Calculated properties

At the HSE06 on r2SCAN geometries level, an O atom (bonded to 1 In, 2 Ga and 1 Zn; 2.78 Å from the defect) at an O vacancy holding one H (charge -1; as H on metal; the missing O was bonded to 2 In, 1 Ga and 1 Zn; nearest metals Zn at 1.6 Å, Ga at 2.2 Å, In at 2.4 Å, Ga at 3.1 Å and In at 3.3 Å) in amorphous InGaZnO4 (remark: such values missed their lab check; a learned potential made the glass; metals trap two of the electrons, and in HSE06 such forms are almost never as stable as charge +1) shows a ¹⁷O C_Q of 2.64 MHz.